- methylated amorphous SiO2 as a model for SiOCH, with 2.8 Si–CH3 nm⁻² and 1.4 OH nm⁻², bis(2,4-dimethylpentadienyl)ruthenium adsorbed on a full inhibitor layer of bis(dimethylamino)dimethylsilane (bound by SiMe2(NMe2)2 + H* → SiC4H12N* + C2H7N; 0.7 per nm²), 1.45 nm² periodic slab model: r²SCAN+rVV10 (remark: not checked against measurements; one patch of a glass that a learned potential made; the slab may have a lower form) adsorption energy of the intact molecule, negative when bound -0.73 eV
- gas-phase dissociative electron attachment e⁻ + Mg(OMe)2 → Mg(OMe)⁻ + OCH3: CCSD(T)//ωB97X-D3(BJ) (remark: not checked against measurements) 0 K thermochemical threshold energy 2.95 eV